{"formula": "orthorhombic Cd2 O4 Ti1", "sg": "No. 55", "xc": "r²SCAN", "volume [Å³/atom]": 12}